Simulation summary

- YCoGe2 (Cmcm), (111)-oriented single crystal, current direction [10-1], completely diffuse boundary scattering at the surfaces: r2SCAN + a Boltzmann size-effect model (remark: not checked against measurements; its bulk resistivity comes from a calculation that missed its lab check) square-wire resistivity at 295 K (5 nm wide) 32.1 μΩ cm, square-wire resistivity at 295 K (10 nm wide) 23.6 μΩ cm, square-wire resistivity at 295 K (20 nm wide) 19.4 μΩ cm